First-principles data

We ran r²SCAN+rVV10 on the reaction Al-O + H2 → Al-H + H-O of one molecule with one Al-O bond in HfAl2O5 in the amorphous state (one typical bond, r = 1.82 Å, θ(Al–O–Al) = 98°/132° to it, nearest neighbors of attacked Al: 5 O, of leaving O: 3 Al) (remark: a learned potential made the glass; other bonds change too; the attacked bond doesn't fully break) and found that its zero-point energy (ZPE) contribution to the transition state energy, referenced to the isolated molecule and the empty glass is 0.15 eV and its ΔZPE of reaction (vs. free molecule + bare glass) is 0.29 eV.

We ran r²SCAN+rVV10 on the reaction W-O + HCl → W-Cl + H-O of one molecule with one W-O bond in WO3 in the amorphous state (one representative site, d(W–O) = 1.93 Å, ∠W–O–W = 109°, attacked W bound to 6 O, leaving O to 2 W) (remark: a learned potential made the glass; its cells are open ones, with large voids; the attacked bond doesn't fully break) and found that its zero-point energy (ZPE) contribution to the transition state energy, referenced to the isolated molecule and the empty glass is 0.01 eV and its ΔZPE of reaction (vs. free molecule + bare glass) is 0.15 eV.

We ran r²SCAN+rVV10 on the reaction Si-Si + HBr → Si-Br + H-Si of one molecule with one Si-Si bond in amorphous Si40O70 cell representing SiOₓ at x = 1.75 (for a typical Si–Si bond of 2.38 Å, with 3 O and 1 Si neighbors on the attacked atom and 3 O and 1 Si on the leaving atom, whose other bonds make angles of 107°, 108° and 118° with this bond) (remark: the glass is a bond-switching model; other bonds change too) and found that its zero-point energy (ZPE) contribution to the transition state energy, referenced to the isolated molecule and the empty glass is 0.02 eV.

We ran r²SCAN+rVV10 on the reaction Pt(MeCp)Me3 → Pt(MeCp)Me2* + Me* (dissociative adsorption) on bare Pt(111) facet (surface cell area 1.07 nm²) (remark: crowded by its periodic images; its electronic state is in doubt) and found that its ZPE correction to the apparent activation barrier, measured from the separated reactants is -0.05 eV.

When the reaction Nb-O + H2 → Nb-H + H-O of one molecule with one Nb-O bond in Nb2O5 in the amorphous state (one representative site, d(Nb–O) = 2 Å, ∠Nb–O–Nb = 163°, attacked Nb bound to 6 O, leaving O to 2 Nb) is calculated with r²SCAN+rVV10 (remark: a learned potential made the glass; reducing the cations instead may be far more favourable; rough, as the saddle's unstable mode wasn't resolved; the attacked bond doesn't fully break; a higher saddle may lie on the way), the zero-point energy (ZPE) contribution to the transition state energy, referenced to the isolated molecule and the empty glass is 0.17 eV.

We ran r²SCAN+rVV10 on the reaction Si-O + HBr → Si-Br + H-O of one molecule with one Si-O bond in amorphous silicon oxycarbide with 9% C and no H (modelled as Si42C10O64) (at one 1.65 Å bond picked for a low transition state, with the attacked Si bonded to 3 O and 1 C, and the leaving O to 2 Si at an angle of 92° to the bond) (remark: the glass is a bond-switching model; the highest of 2 saddles) and found that its zero-point energy (ZPE) contribution to the transition state energy, referenced to the isolated molecule and the empty glass is 0.02 eV.

When the reaction Te-O + NH3 → Te-NH2 + H-O of one molecule with one Te-O bond in amorphous TeO2 (at one 1.99 Å bond picked as typical, with the attacked Te bonded to 4 O, and the leaving O to 2 Te at an angle of 123° to the bond) is calculated with r²SCAN+rVV10 (remark: a learned potential made the glass; the attacked bond doesn't fully break), the zero-point energy (ZPE) contribution to the transition state energy, referenced to the isolated molecule and the empty glass is 0.02 eV.

When the reaction La-O + H2 → La-H + H-O of one molecule with one La-O bond in LaAlO3 in the amorphous state (at one typical 2.5 Å bond of the attacked LaO8 unit, leaving-group O attached to 1 Al and 3 La, its other bonds at 92°, 98° and 104° to this one) is calculated with r²SCAN+rVV10 (remark: a learned potential made the glass; other bonds change too; leaves out any barrier to the bond's final parting; includes a lasting rearrangement of the glass), the zero-point energy (ZPE) contribution to the transition state energy, referenced to the isolated molecule and the empty glass is 0.16 eV.

We ran r²SCAN+rVV10 on the etch step COF2(g) → COF (on 1 Ga and 1 O) + F (on 2 Zn), with the surface's O-Ga and In-O formed (COF2 breaking its C-F bond) on unpassivated surface of amorphous InGaZnO4 (1.16 nm² supercell) (remark: one patch of a glass that a learned potential made; the saddle covers only a later part of the step) and found that its change in zero-point energy from the separated reactants to the transition state is 0.06 eV.

We ran r²SCAN+rVV10 on the etch step (*N)2(*NH)Si(NH2) + HF(g) + MeOH(g) → (*N)2(*NH)SiF + CH3OH(g) + NH3(g) (HF replacing NH2, with MeOH as the proton's relay) on β-Si3N4(0001) with 6.0 NH2 and 6.0 NH per nm² (1.50 nm² cell) and found that its zero-point vibrational energy correction to the TS energy, with separated reactants as the zero of energy is 0.21 eV and its zero-point correction to ΔE_r, non-interacting reactants to non-interacting products is 0.03 eV.

When the reaction Si-O + HCl → Si-Cl + H-O of one molecule with one Si-O bond in BPSG dielectric containing three boron and two phosphorus atoms per 14 silicon atoms (represented by Si28B6P4O75) (one scissile bond of 1.61 Å selected for a low-lying transition state, with 4 O around the target Si and 2 Si around the leaving O, whose other bond is at 140° to it) is calculated with r²SCAN+rVV10 (remark: the glass is a bond-switching model; the highest of 2 saddles; the attacked bond doesn't fully break), the zero-point energy (ZPE) contribution to the transition state energy, referenced to the isolated molecule and the empty glass is 0.12 eV.

When the etch step (*Ge)GeCl3 + Cl(g) → *Ge• + GeCl4(g) (Cl• breaking the last Ge-Ge back bond; once the site has reacted with 2 HCl) on Ge(111) with one H on each top Ge atom (surface unit cell of 1.25 nm²) is calculated with r²SCAN+rVV10 (remark: without the halogen atom's spin-orbit coupling), the zero-point vibrational energy correction to the TS energy, with separated reactants as the zero of energy is 0.01 eV and the ZPE contribution to the adsorption energy of the unreacted adsorbed state is 0.01 eV.

We ran r²SCAN+rVV10 on the reaction HCl(g) → Cl* + H* (dissociative adsorption; Cl goes to the In adatom and H to the In rest atom) at an adatom and the nearest rest atom (bare In and bare In) on clean InN(0001)-2×2 with In adatoms (1.30 nm² cell) and found that its ZPE correction to the apparent activation barrier, measured from the separated reactants is -0.04 eV.

We ran r²SCAN+rVV10 on the reaction Si-O + NH3 → Si-NH2 + H-O of one molecule with one Si-O bond in amorphous HfSiO4 (at one 1.59 Å bond picked for a low product, with the attacked Si bonded to 4 O, and the leaving O to 1 Si and 1 Hf at an angle of 103° to the bond) (remark: a learned potential made the glass; the highest of 2 saddles) and found that its zero-point energy (ZPE) contribution to the transition state energy, referenced to the isolated molecule and the empty glass is -0.03 eV.

We ran r²SCAN+rVV10 on the reaction Si-O + H2 → Si-H + H-O of one molecule with one Si-O bond in Hf2Si2O5N2 in the amorphous state (at one 1.59 Å bond picked as typical, with the attacked Si bonded to 2 O and 2 N, and the leaving O to 1 Si and 1 Hf at an angle of 171° to the bond) (remark: a learned potential made the glass; other bonds change too; the attacked bond doesn't fully break) and found that its zero-point energy (ZPE) contribution to the transition state energy, referenced to the isolated molecule and the empty glass is 0.13 eV.

We ran r²SCAN+rVV10 on the reaction Al-O + HBr → Al-Br + H-O of one molecule with one Al-O bond in Al3O3N in the amorphous state (for one typical Al–O bond of length 1.76 Å, Al bound to 2 O and 2 N, departing O bound to 3 Al, Al–O–Al angles of 93° and 137° to this bond) (remark: a learned potential made the glass; other bonds change too; the attacked bond doesn't fully break) and found that its zero-point energy (ZPE) contribution to the transition state energy, referenced to the isolated molecule and the empty glass is 0.04 eV and its ΔZPE of reaction (vs. free molecule + bare glass) is 0.17 eV.